compound  case  functional  remark  result
a shorted capacitor of tetragonal (P4mm) PbZr0.5Ti0.5O3 (001) between Pd(001) electrodes  17 cation planes thick, ending in PbO, ordered alloy, fcc Pd strained to fit the film, single domain, planes counted from the interface that the polarization points away from  r2SCAN+rVV10  not checked against measurements; an interface reacted  mean cation Bader charge in cation plane 7 1.40 e; mean cation Bader charge in cation plane 8 2.45 e; mean cation Bader charge in cation plane 9 1.40 e; mean cation Bader charge in cation plane 10 2.45 e; mean cation Bader charge in cation plane 11 1.40 e; mean cation Bader charge in cation plane 12 2.45 e
a shorted capacitor of wurtzite AlN (0001) between Ru(0001) electrodes  8 cation planes thick, hcp Ru strained to fit the film, abrupt single-domain model, with 1/3 N removed for each outermost cation at its top interface, polarized away from the top interface, planes counted from the interface that the polarization points away from  r2SCAN+rVV10  not checked against measurements  mean cation Bader charge in cation plane 7 2.39 e; mean cation Bader charge in cation plane 8 2.27 e